{"formula": "Nb6PdTa5", "sg": "#71", "xc": "DFT-PBEsol", "lowest optical phonon at the zone centre (negative if imaginary) [cm⁻¹]": 103.1}